Calculated properties

compound, space group, functional, volume per atom [Å³/atom]
monoclinic C₁₆H₁₀CdN₄S₄, C2, rVV10, 12.1